Calculated properties

## BaYNO (Pca21), (110) surface, 10.9 Å film
DFT-HSE06 results
mean distance to the nearest neighbour: 2.304 Å
distance between the film's outermost nuclei: 10.16 Å
shortest distance between two atoms: 2.168 Å

## CoNi (10-11) surface (P-3m1, trigonal), 8.2 Å thick layer
DFT-PBEsol results
mean distance to the nearest neighbour: 2.372 Å
distance between the film's outermost nuclei: 7.799 Å
shortest distance between two atoms: 2.347 Å

## Y3AlSe2, (001) film, film thickness ~13 Å, plane indexed on the ordered lattice, Sc replacing the outermost Y atoms
DFT-PBEsol results
mean distance to the nearest neighbour: 2.787 Å
height between the outermost atoms: 10.57 Å
distance from a replaced site to the nearest atom of the rest of the film: 2.704 Å

## TbRh2Ge2 (100) surface (I4/mmm, tetragonal), 6.1 Å thick layer
DFT-PBEsol results
mean distance to the nearest neighbour: 2.531 Å
distance between the film's outermost nuclei: 4.331 Å
shortest distance between two atoms: 2.367 Å